Formula, Space group, Functional, Remark, E_f [eV atom⁻¹]
Zn2BeTe3, P3m1, r2SCAN, -, -0.51
AuZrPO5, C2/c, SevenNet-l3i5 (machine-learned potential), -, -2.13
YInCO, R-3m, PBEsol, -, -1.17
Bi2STeCl2, P3m1, LDA, -, -0.67
Sr4Au2AsP, P2/m, HSE06, -, -0.95
Cd2BaSb, P4mm, AM05, -, -0.35
CuCd, P-6m2, LDA, -, 0.11
Bi2Ag2SeSF4, Amm2, r2SCAN, -, -1.43
BiLuSr2O6, C2/m, SevenNet-0 (machine-learned potential), -, -2.50
Cd4Hg2S3Se3, P3m1, r²SCAN+D4, doubtful: it includes the strain energy of another functional's geometry, -0.58
ZnIr2Y, R3m, HSE06, -, -0.54
PbAu3Sr2, R-3m, PBEsol, -, -0.52
CuNb5, P4/mmm, HSE06, doubtful: it includes the strain energy of another functional's geometry, 0.07
HgAu2SiTe4, I-42m, r2SCAN, -, -0.07
AuSr2N, R-3m, LDA, doubtful: it includes the strain energy of another functional's geometry, -0.73
VCu2RbS4, Ama2, PET-OMAD-S+D3(BJ) (machine-learned potential), -, -0.89
InCuSb, P4/nmm, AM05, -, 0.05
Pd2RhAl, P4/mmm, r²SCAN+rVV10, -, -0.50
Pb2Ge2PAs3, C2, r2SCAN, -, 0.05
Zn2BeO3, Imm2, HSE06, -, -1.91
AuScS2, P3m1, PBEsol, -, -1.10
Sn3OsFe2Nb3Li3, Imm2, LDA, doubtful: it includes the strain energy of another functional's geometry, -0.32
SnZnCa, P63/mmc, PBEsol, -, -0.52
AgLiNaAs, F-43m, PET-MAD-S 1.6 (machine-learned potential), -, -0.42